DFT results

With PBEsol, we obtain for neutral Fe_{Rh} (site 4 of 5) in intermetallic MoFeRh14 (No. 123) (32-atom supercell) (remark: doubtful) a total magnetic moment per cell of 7.66 μB.